Computed values

At the r2SCAN level, MoCr2Rh5 (I4/mmm, no. 139) shows a B0 of 235 GPa.

According to r2SCAN, K2NiRh2Se6 (C2/m) has an effective mass of electrons of 0.70 m0.

According to r2SCAN, Mg2Ir5ZnSi2 (P4/mbm) has a B0 of 203 GPa.

At the r2SCAN level, K2Cd2O3 (P2_1/c, no. 14) shows a bulk/shear modulus ratio of 3.02, a compressional wave velocity of 4.13 km/s, a shear wave velocity of 1.98 km/s, a mean sound velocity vm of 2.23 km/s, a ΘD of 252 K and an amorphous limit of the lattice thermal conductivity of 0.65 W/m·K.